{"formula": "Al2B6Co21", "sg": "Fm-3m, no. 225", "xc": "r2SCAN", "magnetisation [T]": 1.08, "spin polarisation at Fermi level [%]": -56}
{"formula": "C6Cs2MnN6Na", "sg": "P2_1/c, no. 14", "xc": "r2SCAN", "magnetisation [T]": 0.073}